How well do first-principles methods describe SrPuO4 (R-3m)?

### Density
| source | value | notes |
|---|---|---|
| PBEsol | 8.268 g/cm³ | calculated |
| measured | 7.72 g/cm³ | rhombohedral |